Calculated properties

N-for-O substitution in amorphous In-Ga oxide with 1 In to every 5 Ga, in place of an O atom that had two Ga neighbors at 1.86 and 1.89 Å and one In neighbor at 2.08 Å | HSE06 (remark: a learned potential made the glass; not checked against measurements, and a related check on crystals missed; the RPA puts such levels lower in energy; one site in one model; includes a lasting rearrangement of the glass) | (+/−) thermodynamic transition level below the conduction band edge: 1.60 eV
interstitial O in amorphous In-Zn-O with an In/Zn atomic ratio of 5/1, at a site where it rests at charge 0 as a peroxide ion, with O bonded to In at 2.31 Å, In at 2.36 Å, In at 2.42 Å, and O bonded to Zn at 2.06 Å, In at 2.20 Å, In at 2.39 Å | HISS (remark: a learned potential made the glass; not checked against measurements, and a related check on crystals missed; a single hole may be bound too weakly; one site in one model; a lower form of another sort isn't counted) | (0/−) thermodynamic transition level below the conduction band edge: -0.08 eV | (−/2−) thermodynamic transition level below the conduction band edge: 1.43 eV | (−/2−) thermodynamic transition level above the valence band edge: 1.49 eV
interstitial O in amorphous In-Ga-Zn oxide (In:Ga:Zn = 1:4:1), at a site where it rests at charge 0 as a peroxide ion, with O bonded to Ga at 1.92 Å, Ga at 1.95 Å, and O bonded to Ga at 2.03 Å, Zn at 2.06 Å | DD-PBE0 (remark: a learned potential made the glass; not checked against measurements, and a related check on crystals missed; one site in one model; includes a lasting rearrangement of the glass) | (0/2−) thermodynamic transition level below the conduction band edge: 1.69 eV
self-trapped holes (a peroxide at charge +2) in amorphous Ga-Zn oxide (Ga:Zn = 1:1), on atoms within a few Å of an O site at the top of the valence band, originally bonded to Ga at 1.85 Å, Zn at 1.92 Å, Zn at 2.04 Å | HSE06 (relaxed in HSE06) (remark: a learned potential made the glass; not checked against measurements, and a related check on crystals missed; one site in one model) | (2+/0) thermodynamic transition level below the conduction band edge: 2.07 eV | (2+/0) thermodynamic transition level above the valence band edge: 1.10 eV